DFT results

When a W_i center in wurtzite gallium nitride (space group P6_3mc, No. 186) (charge +1, spin 1/2, about Cs symmetry, nucleus: N with 3 Ga at 1.96 to 2.00 Å and 1 W at 2.15 Å, 2.15 Å from the atom with the most spin, mean of 2 alike) is calculated with HSE06, the ¹⁴N A-tensor eigenvalue of smallest magnitude is 0.34 MHz, the ¹⁴N principal hyperfine coupling constant (middle by magnitude) is 0.99 MHz, the ¹⁴N hyperfine A-tensor eigenvalue with the largest absolute value is 10.9 MHz and the core polarisation term of the ¹⁴N isotropic HFCC is -2.89 MHz.
When a Hf_Al center in wurtzite aluminum nitride (charge -1, spin 1, about Cs symmetry, nucleus: N with 4 Al at 1.84 to 1.91 Å, 3.53 Å from the atom with the most spin) is calculated with HSE06 (remark: the ground state is unsure), the ¹⁴N A-tensor eigenvalue of smallest magnitude is 24.8 MHz, the ¹⁴N principal hyperfine coupling constant (middle by magnitude) is 25.1 MHz, the ¹⁴N hyperfine A-tensor eigenvalue with the largest absolute value is 29.9 MHz and the core polarisation term of the ¹⁴N isotropic HFCC is -1.27 MHz.
We ran HSE06 on the Vac_N–Mg_B pair in cubic boron nitride (charge -1, spin 1/2, about Cs symmetry, nucleus: N with 4 B at 1.54 to 1.59 Å, 4.12 Å from the atom with the most spin, mean of 2 alike) and found that its ¹⁴N A-tensor eigenvalue of smallest magnitude is 6.99 MHz, its ¹⁴N principal hyperfine coupling constant (middle by magnitude) is 7.04 MHz, its ¹⁴N hyperfine A-tensor eigenvalue with the largest absolute value is 10.1 MHz and its core polarisation term of the ¹⁴N isotropic HFCC is -0.71 MHz.